Computed values

r²SCAN shifted to the HSE06 gap predicts that RuTa₂O₇F (Cmmm, no. 65) has a computed onset above band gap of 0.68 eV, an onset of direct absorption at 10 per μm of 2.57 eV, a direct absorption at 589 nm of 0.68 per μm and an efficiency of an ideal solar cell 0.5 μm thick by direct absorption of 13.4 %.

r2SCAN predicts that ordered ScSe₀.₈S₀.₂ (I4/m, no. 87) has a states at the Fermi level per eV per atom of its element (Sc 3d) of 0.65, a states at the Fermi level per eV per atom of its element (Se 4p) of 0.051 and a states at the Fermi level per eV per atom of its element (S 3p) of 0.033.